CsHoCdTe₃ (Cmcm) by r2SCAN meta-GGA -> formation energy -1.3 eV/atom
alpha-NaFeO2-type SrHfN2 (R-3m) by HSE06 with spin-orbit coupling -> calculated band gap 1.1 eV
Li₂TaSbO₆ (R3) by r2SCAN meta-GGA -> net magnetic moment 0.0 μB/atom
Sr₂AlSbO₆ (I4/mmm) by r2SCAN meta-GGA -> density 5.92 g/cm³, energy above competing phases 16 meV/atom, cohesive energy 5.45 eV/atom
cadmium diiodide (CdI₂) (P3̄m1) by r2SCAN+D4 -> density 5.53 g/cm³, energy above competing phases -80 meV/atom; vs experiment: CdI2 (α, hexagonal): density = 5.67 g/cm³ (303 K)
AgScSe₂ (P3̄m1) by r2SCAN+rVV10 -> largest Brillouin figure n⁷p²/ρv 4003 10⁻⁹ m² s/kg, change of the mean refractive index with pressure 28.70 10⁻³ per GPa, largest stress-optic coefficient 53.76 per TPa, largest acousto-optic figure of merit for longitudinal sound 75.66 10⁻¹⁵ s³/kg
CaHo₃Ni₄B₁₆ (Pm) by r2SCAN meta-GGA -> volume 10 Å³/atom
Ni₂Zn₂Al (I4/mmm) by BEEF-vdW -> formation energy -0.4 eV/atom
La₃Th₅P₈ (R3̄m) by r2SCAN meta-GGA -> density 7.25 g/cm³, energy above competing phases 4 meV/atom, cohesive energy 6.07 eV/atom, states at Fermi level 0.36 per eV per atom
CsSb(CO₃)F₂ (P2₁) by GW (G0W0@r2SCAN) -> calculated band gap 7.2 eV
La₂Ag₂Ti₃O₁₀ (I4/mmm) by r2SCAN meta-GGA -> formation energy -2.9 eV/atom
Lu₂PI₂ (P3̄m1) by DFT (PBEsol) -> resistivity at 300 K of a square wire 8 nm wide 35.0 μΩ cm